{"formula": "O3-lithium cobalt oxide", "case": "pressurized to 15 GPa", "xc": "PBE0", "computed band-gap energy [eV]": 5.10}
{"formula": "1T-tin disulfide", "case": "biaxial ε∥ = +1%, (0001) plane", "xc": "r2SCAN0", "computed band-gap energy [eV]": 2.81, "measured": "unstrained SnS2 (hexagonal, P-3m1): band gap = 2.3 eV"}